First-principles data

Q: What does SCAN give for rhombohedral VB3 in R-3m, #166 (remark: doubtful: it includes the strain energy of another functional's geometry)?
A: The E_form is -0.5 eV/atom.

Task: estimate the PET-MAD-S 1.6 (machine-learned potential) result for monoclinic HfAg2Ba2S5 in C2/m, #12.
Answer: shear modulus (VRH average) 28.07 GPa, Hill-averaged Young's modulus 72.94 GPa, Poisson's ratio (Hill) 0.299, aggregate compressional wave velocity VP 4.131 km s⁻¹, transverse sound velocity vt of the polycrystalline aggregate 2.211 km s⁻¹ and ΘD (elastic) 254.9 K